* BaMgPdAl(112̄0) slab [No. 160], 6.7 Å film: DFT-HSE06 DOS within ~0.2 eV of EF 0.673 states/eV per atom
* Ta₂NbP₃, (101̄0)-oriented slab, about 10 Å thick ({11-20} on the underlying hexagonal axes), with Mo for the outermost Ta: mBEEF DOS within ~0.2 eV of EF 0.611 states/eV per atom
* Ru₂Co₃, (001)-oriented slab, about 13 Å thick ({110} on the underlying cubic axes), with Ir for the outermost Ru: DFT-r2SCAN DOS within ~0.2 eV of EF 0.994 states/eV per atom, spin polarisation near the Fermi level -39.34 %, highest spin magnetic moment among all atomic sites 2.060 μ_B
* Ru₃Co(101̄0) slab [No. 194], 9.1 Å film: DFT-PBEsol DOS within ~0.2 eV of EF 1.460 states/eV per atom, spin polarisation near the Fermi level 0.08 %, highest spin magnetic moment among all atomic sites 0.927 μ_B
* VIr₃In₂(110) slab [No. 123], 8.2 Å film: r²SCAN-L DOS within ~0.2 eV of EF 0.701 states/eV per atom
* MoCoNi₂Si₅(010) slab [No. 44], 5.7 Å film: optPBE-vdW DOS within ~0.2 eV of EF 0.486 states/eV per atom
* VCuAl(001) slab [No. 129], 8.4 Å film: SCAN+rVV10 DOS within ~0.2 eV of EF 0.563 states/eV per atom
* Ca₂Ir₂GaAl(001) slab [No. 15], 6.2 Å film: DFT-r2SCAN DOS within ~0.2 eV of EF 0.480 states/eV per atom
* Ti₂PSe₂ [No. 166]: OFR2 DOS within ~0.2 eV of EF 0.418 states/eV per atom
* Au2Sb [P63/mmc], (0001) surface, 8.6 Å film: r²SCAN+SOC DOS within ~0.2 eV of EF 0.356 states/eV per atom
* LaYRuCu [F-43m], (110) surface, 9.8 Å film: DFT-PBEsol (remark: doubtful) DOS within ~0.2 eV of EF 0.678 states/eV per atom
* rock-salt GaTe(110) slab, 4.1 Å film: TASK DOS within ~0.2 eV of EF 0.296 states/eV per atom
* PtAgCu₂(100) slab [No. 139], 6.0 Å film: HSE03 (remark: doubtful) DOS within ~0.2 eV of EF 0.209 states/eV per atom
* Hf₂NbMoC₄ [No. 160]: AM05 DOS within ~0.2 eV of EF 0.325 states/eV per atom
* In5As3Sb2 [C2/m], (100) surface, 9.3 Å film: DFT-r2SCAN DOS within ~0.2 eV of EF 0.452 states/eV per atom
* BaCu4As2 [R-3m], (10-10) surface, 6.0 Å film: DFT-HSE06 DOS within ~0.2 eV of EF 0.249 states/eV per atom